compound	space group	system	functional	result
Sr2SiS4	P21, monoclinic	temperature: 300	r²SCAN	largest principal value of the r2SCAN BTE lattice thermal conductivity tensor at 300 K 0.97 W/m·K; isotopically pure average lattice thermal conductivity at 300 K (r2SCAN, BTE) 0.87 W/m·K; Γ_4ph/Γ_total of heat-carrying phonons at 300 K (r2SCAN, BTE) 16.0 %; MFP below which phonons contribute 50% of κ_lat at 300 K (r²SCAN, BTE) 15.2 nm; lattice thermal conductivity along the a axis at 300 K from the Boltzmann transport equation with r2SCAN 0.81 W/m·K; phonon thermal conductivity along b at 300 K from r²SCAN Boltzmann transport calculations 0.88 W/m·K
ZrMo2O8	C2/c	-	r²SCAN	largest principal value of the r2SCAN BTE lattice thermal conductivity tensor at 300 K 2.64 W/m·K
Ag2CdGeTe4	Pc, monoclinic	temperature: 300	r²SCAN	largest principal value of the r2SCAN BTE lattice thermal conductivity tensor at 300 K 0.91 W/m·K; isotopically pure average lattice thermal conductivity at 300 K (r2SCAN, BTE) 0.86 W/m·K; Γ_4ph/Γ_total of heat-carrying phonons at 300 K (r2SCAN, BTE) 23.1 %; MFP below which phonons contribute 50% of κ_lat at 300 K (r²SCAN, BTE) 61.9 nm; lattice thermal conductivity along the a axis at 300 K from the Boltzmann transport equation with r2SCAN 0.91 W/m·K; phonon thermal conductivity along b at 300 K from r²SCAN Boltzmann transport calculations 0.82 W/m·K
h-boron nitride	-	-	r2SCAN+rVV10	largest principal value of the r2SCAN BTE lattice thermal conductivity tensor at 300 K 295.76 W/m·K
rubidium copper hafnium telluride (RbCuHfTe3)	Pnma, orthorhombic	temperature: 300, grain: 20	r²SCAN	largest principal value of the r2SCAN BTE lattice thermal conductivity tensor at 300 K 1.75 W/m·K; isotopically pure average lattice thermal conductivity at 300 K (r2SCAN, BTE) 0.99 W/m·K; Γ_4ph/Γ_total of heat-carrying phonons at 300 K (r2SCAN, BTE) 11.0 %; MFP below which phonons contribute 50% of κ_lat at 300 K (r²SCAN, BTE) 12.4 nm; lattice thermal conductivity along the a axis at 300 K from the Boltzmann transport equation with r2SCAN 0.89 W/m·K; phonon thermal conductivity along b at 300 K from r²SCAN Boltzmann transport calculations 1.75 W/m·K
Ag2ZnGeTe4	I-4, tetragonal	-	r²SCAN	largest principal value of the r2SCAN BTE lattice thermal conductivity tensor at 300 K 1.41 W/m·K
zirconium tin oxide (ZrSnO4)	P2/c, monoclinic	temperature: 300, grain: 20	r²SCAN	largest principal value of the r2SCAN BTE lattice thermal conductivity tensor at 300 K 14.24 W/m·K; isotopically pure average lattice thermal conductivity at 300 K (r2SCAN, BTE) 12.72 W/m·K; Γ_4ph/Γ_total of heat-carrying phonons at 300 K (r2SCAN, BTE) 3.0 %; MFP below which phonons contribute 50% of κ_lat at 300 K (r²SCAN, BTE) 49.3 nm; lattice thermal conductivity along the a axis at 300 K from the Boltzmann transport equation with r2SCAN 14.13 W/m·K; phonon thermal conductivity along b at 300 K from r²SCAN Boltzmann transport calculations 10.31 W/m·K
MgGa2SiN4	I-42m, tetragonal	-	r²SCAN	largest principal value of the r2SCAN BTE lattice thermal conductivity tensor at 300 K 88.92 W/m·K
wurtzite-stannite copper zinc silicon selenide	-	-	r²SCAN	largest principal value of the r2SCAN BTE lattice thermal conductivity tensor at 300 K 5.45 W/m·K
Ca2P2Se6	P21/c	-	r2SCAN+rVV10	largest principal value of the r2SCAN BTE lattice thermal conductivity tensor at 300 K 1.24 W/m·K
strontium zinc nitride (Sr2ZnN2)	I4/mmm, tetragonal	-	r²SCAN	largest principal value of the r2SCAN BTE lattice thermal conductivity tensor at 300 K 8.16 W/m·K
CaGe2O5	P-1, triclinic	-	r²SCAN	largest principal value of the r2SCAN BTE lattice thermal conductivity tensor at 300 K 9.03 W/m·K
ZnAlAsS	R3m, rhombohedral	-	r²SCAN	largest principal value of the r2SCAN BTE lattice thermal conductivity tensor at 300 K 17.58 W/m·K
CdInSbTe	Pmn21, orthorhombic	temperature: 300	r2SCAN+rVV10	largest principal value of the r2SCAN BTE lattice thermal conductivity tensor at 300 K 5.31 W/m·K; isotopically pure average lattice thermal conductivity at 300 K (r2SCAN, BTE) 4.81 W/m·K; Γ_4ph/Γ_total of heat-carrying phonons at 300 K (r2SCAN, BTE) 22.7 %; MFP below which phonons contribute 50% of κ_lat at 300 K (r²SCAN, BTE) 163.9 nm; lattice thermal conductivity along the a axis at 300 K from the Boltzmann transport equation with r2SCAN 5.31 W/m·K; phonon thermal conductivity along b at 300 K from r²SCAN Boltzmann transport calculations 4.19 W/m·K
AgAlTe2	I-42d	-	r²SCAN	largest principal value of the r2SCAN BTE lattice thermal conductivity tensor at 300 K 1.68 W/m·K
argutite (germanium dioxide)	-	-	r²SCAN	largest principal value of the r2SCAN BTE lattice thermal conductivity tensor at 300 K 62.30 W/m·K